Simulation summary

formula & space group & case & method & result \\
\hline
HfNb₂Mo₃N₆ & P3m1, #156 & uniaxial strain ε = -3% along [1-100] & PET-MAD-S 1.6 (machine-learned potential) & E(ε) − E(0) 11.59 meV/atom; σ_uniaxial (tensile > 0) -11.96 GPa \\
2H-zinc sulfide & - & +1.5% (10-10) biaxial strain & PET-MAD-S 1.6 (machine-learned potential) & E(ε) − E(0) 3.805 meV/atom; average in-plane stress (tensile positive) 2.014 GPa \\